* ZrGeO<sub>4</sub> (zirconium germanate) in C2/c, substitutional In on the Ge site (In<sub>Ge</sub>), 1/4 substitution: r2SCAN substitution energy 2.87 eV